Calculated properties

orthorhombic LaYNiCu (Amm2, No. 38), (010)-oriented surface, 3.8-Å-thick slab | DFT (LDA) | work function 2.83 eV